Computed values

PBEsol predicts that ZnCd₃Sn₄As₆Sb₂ (space group #1) has a ΔE_mix vs. C2 Cd₂Sn₂As₃Sb and C2 Zn₂Sn₂As₃Sb of 5.109 meV/atom.
PBEsol predicts that Zn₃CdSn₄As₆Sb₂ (space group #1) has a ΔE_mix vs. C2 Cd₂Sn₂As₃Sb and C2 Zn₂Sn₂As₃Sb of 5.112 meV/atom.